When tetragonal Y2Sc2O in P4/mmm (at a pressure of 8 GPa) is calculated with r²SCAN, the electronic DOS in a window of about ±0.2 eV centered on the Fermi energy is 0.936 states/eV per atom. We ran GGA-PBEsol on hexagonal InBi2 in P6/mmm (-0.8% [1-100] uniaxial strain) and found that its electronic DOS in a window of about ±0.2 eV centered on the Fermi energy is 0.510 states/eV per atom, its E(ε) − E(0) is 0.042 meV atom⁻¹ and its uniaxial stress (+ tensile, − compressive) is -0.045 GPa. When tetragonal HfTaW2Ge2 in P4mm is calculated with HSE, the electronic DOS in a window of about ±0.2 eV centered on the Fermi energy is 0.498 states/eV per atom. When HfV2N in P4/nmm is calculated with HSE, the electronic DOS in a window of about ±0.2 eV centered on the Fermi energy is 0.655 states/eV per atom. When CaTiIrAl in P4/nmm (-0.5% biaxial strain in the (110) plane) is calculated with DFT-LDA (remark: doubtful: the average over energy may be far from the value at the Fermi level itself, and can even change the other way), the electronic DOS in a window of about ±0.2 eV centered on the Fermi energy is 0.337 states/eV per atom. We ran TM on Nb4Mo in I4/m and found that its electronic DOS in a window of about ±0.2 eV centered on the Fermi energy is 1.173 states/eV per atom. We ran DFT-LDA on CaHgGa6 in P4/mmm (at 5 GPa) and found that its electronic DOS in a window of about ±0.2 eV centered on the Fermi energy is 0.255 states/eV per atom. We ran rev-vdW-DF2 on trigonal AgAuNiIn in P3m1 and found that its electronic DOS in a window of about ±0.2 eV centered on the Fermi energy is 0.543 states/eV per atom and its mean Fermi speed is 5.521 10⁵ m/s. We ran M11-L on rhombohedral BaBiF6 in R-3m and found that its electronic DOS in a window of about ±0.2 eV centered on the Fermi energy is 0.503 states/eV per atom. When tetragonal CuO in P4_2/mmc is calculated with rSCAN, the electronic DOS in a window of about ±0.2 eV centered on the Fermi energy is 0.537 states/eV per atom and the mean Fermi speed is 3.078 10⁵ m/s. When Pt2Pd5 in C2/m is calculated with r²SCAN-L, the electronic DOS in a window of about ±0.2 eV centered on the Fermi energy is 1.984 states/eV per atom. When tetragonal Mg2Sc2Ti in I4/mmm ([001]–[110] shear strain: +0.75%) is calculated with BLYP, the electronic DOS in a window of about ±0.2 eV centered on the Fermi energy is 0.885 states/eV per atom. We ran HSE12s on tetragonal Ti2Mo5 in I4/mmm and found that its electronic DOS in a window of about ±0.2 eV centered on the Fermi energy is 0.726 states/eV per atom. When WCu8 in I4/mmm is calculated with HSE12, the electronic DOS in a window of about ±0.2 eV centered on the Fermi energy is 0.321 states/eV per atom. We ran GAM on orthorhombic Mn3Co4Al in Cmmm and found that its electronic DOS in a window of about ±0.2 eV centered on the Fermi energy is 1.106 states/eV per atom, its spin polarization around the Fermi energy is -3.77 % and its largest atomic spin magnetic moment is 3.016 μ_B. We ran GGA-PBEsol on tetragonal Fe6InSb in P4/mmm (ε_biax = +1.2% in the (001) plane) and found that its electronic DOS in a window of about ±0.2 eV centered on the Fermi energy is 0.920 states/eV per atom, its spin polarization around the Fermi energy is -40.36 %, its largest atomic spin magnetic moment is 2.375 μ_B, its E_MAE (easy axis > 0) is -0.044 meV atom⁻¹, its magnetocrystalline anisotropy constant K (K > 0 for an easy axis) is -0.533 MJ/m³ and its atomic orbital magnetic moment (most magnetic element) is 0.064 μ_B. We ran LAK on tetragonal Fe6GaCd in P4/mmm (at the lattice parameters of Fe6GaIn) and found that its electronic DOS in a window of about ±0.2 eV centered on the Fermi energy is 0.728 states/eV per atom, its spin polarization around the Fermi energy is -55.94 % and its largest atomic spin magnetic moment is 2.887 μ_B. We ran r²SCAN+SOC on tetragonal FePdSb in P4/nmm and found that its electronic DOS in a window of about ±0.2 eV centered on the Fermi energy is 0.626 states/eV per atom, its largest atomic spin magnetic moment is 2.968 μ_B and its magnitude of the largest atomic orbital magnetic moment is 0.049 μ_B. When Hf2NbGa in Cmcm (on the lattice of Hf2NbAl) is calculated with HSE, the electronic DOS in a window of about ±0.2 eV centered on the Fermi energy is 0.623 states/eV per atom. We ran GGA-PBEsol on monoclinic MgRh6Pt in C2/m (remark: doubtful: the average over energy may be far from the value at the Fermi level itself, and can even change the other way) and found that its electronic DOS in a window of about ±0.2 eV centered on the Fermi energy is 1.193 states/eV per atom. We ran optB88-vdW on hexagonal CaRh3Si2 in P6/mmm and found that its electronic DOS in a window of about ±0.2 eV centered on the Fermi energy is 0.288 states/eV per atom. We ran r²SCAN on tetragonal LuFe2CoC in P4/mmm (at the lattice parameters of ScFe2CoC) (remark: doubtful: a control may not isolate what it is meant to, or may not be quite as described) and found that its electronic DOS in a window of about ±0.2 eV centered on the Fermi energy is 1.020 states/eV per atom, its spin polarization around the Fermi energy is -47.66 %, its C11 is 145.1 GPa, its C12 is 109.3 GPa, its C13 is 8.71 GPa and its C33 is 153.4 GPa. We ran r²SCAN+rVV10 on monoclinic La4NiPt3Sn2 in Cm (ε_biax = -1% in the (010) plane) and found that its electronic DOS in a window of about ±0.2 eV centered on the Fermi energy is 0.677 states/eV per atom. We ran r²SCAN on WC-type NbN ([1-100]–[0001] shear strain: +0.75%) and found that its electronic DOS in a window of about ±0.2 eV centered on the Fermi energy is 0.090 states/eV per atom, its E(ε) − E(0) is 0.447 meV atom⁻¹ and its shear stress is 1.701 GPa. We ran r²SCAN+rVV10 on cubic FeIrPtGa in F-43m (at the lattice parameters of FeIrNiGa) and found that its electronic DOS in a window of about ±0.2 eV centered on the Fermi energy is 0.677 states/eV per atom, its mean Fermi speed is 2.953 10⁵ m/s, its spin polarization around the Fermi energy is -59.39 % and its largest atomic spin magnetic moment is 3.185 μ_B. When tetragonal GaSnBi in I4mm (ε_biax = +1% in the (100) plane) is calculated with HSE, the electronic DOS in a window of about ±0.2 eV centered on the Fermi energy is 0.398 states/eV per atom, the mean Fermi speed is 12.95 10⁵ m/s and the mean in-plane stress σ_∥ (positive = tensile) is 0.989 GPa. We ran rev-vdW-DF2 on La2Co2Pb in R-3m (on the lattice of La2Co2Ge) and found that its electronic DOS in a window of about ±0.2 eV centered on the Fermi energy is 0.957 states/eV per atom. When orthorhombic GaB3P2Sb2 in Amm2 is calculated with HISS, the electronic DOS in a window of about ±0.2 eV centered on the Fermi energy is 0.033 states/eV per atom. We ran optB88-vdW on tetragonal Nb4V in I4/m and found that its electronic DOS in a window of about ±0.2 eV centered on the Fermi energy is 1.605 states/eV per atom. We ran HSE on trigonal HfWNbC3 in P3m1 and found that its electronic DOS in a window of about ±0.2 eV centered on the Fermi energy is 0.266 states/eV per atom. When tetragonal Ag2CuIn2 in I4/mmm is calculated with DFT-LDA, the electronic DOS in a window of about ±0.2 eV centered on the Fermi energy is 0.355 states/eV per atom. We ran GGA-PBEsol on tetragonal HfNi4S4 in I-42m (ε_biax = +1% in the (110) plane) and found that its electronic DOS in a window of about ±0.2 eV centered on the Fermi energy is 0.826 states/eV per atom, its E(ε) − E(0) is 1.454 meV atom⁻¹ and its mean in-plane stress σ_∥ (positive = tensile) is 1.426 GPa.